bixbyite In2O3, point defect Zn_In, on the In site with 6 O neighbours at a mean 2.19 Å, net spin 2 μB at charge +1 and 1 μB at charge 0
functional: DD-r²SCAN
remark: the same atoms are lower as another defect; such barriers missed their lab check, and real ones can be far lower
Marcus capture barrier (electron capture at charge +1): 0.45 eV

GaP, point defect Hg_Ga, net spin 1 μB at charge 0 and 0 μB at charge -1
functional: DD-r²SCAN
remark: depends on the cell's size; such barriers missed their lab check, and real ones can be far lower
Marcus capture barrier (hole capture at charge -1): 0.14 eV